{"formula": "tetragonal Mn2FePd", "sg": "P4/mmm, no. 123", "xc": "optB88-vdW", "energy of formation [eV per atom]": 0.04}
{"formula": "hexagonal NbVN2", "sg": "P-6m2, no. 187", "xc": "rev-vdW-DF2", "calculated band gap [eV]": 0.00}
{"formula": "rock-salt LaTe", "xc": "DFT-LDA", "density of states within about 0.2 eV of the Fermi level [states/eV per atom]": 0.564, "mean Fermi velocity [10⁵ m/s]": 8.340, "shear modulus (Hill average) [GPa]": 23.69, "Young's modulus (Hill average) [GPa]": 63.62, "elastic constant C11 [GPa]": 174.2, "elastic constant C12 [GPa]": 13.89}
{"formula": "tetragonal HfSnO4", "sg": "P-421m, no. 113", "xc": "DFT (PBE)", "calculated band gap [eV]": 2.37}